First-principles data

formula, symmetry, case, functional, remark, result
Mg2HgZn2S5, I-4m2, -, HSE06 hybrid DFT, doubtful: it includes the strain energy of another functional's geometry, formation energy -1.03 eV/atom
orthorhombic SnTi3, -, "-4.5% biaxial strain in the (001) plane, other dimensions held", DFT (PBEsol), -, "density of states within about 0.2 eV of the Fermi level 0.867 states/eV per atom; energy relative to the unstrained cell 72.78 meV/atom; mean in-plane stress, positive in tension -16.69 GPa"
tetragonal Ga2AgSc2, P4/mbm, -, SevenNet-l3i5 (machine-learned potential), -, bulk modulus 80 GPa
orthorhombic Pd7CoB4, Amm2, -, DFT (PBEsol), -, density of states within about 0.4 eV of the Fermi level 0.531 states/eV per atom; spin polarisation near the Fermi level -8.62 %; largest spin moment on one atom 0.401 μB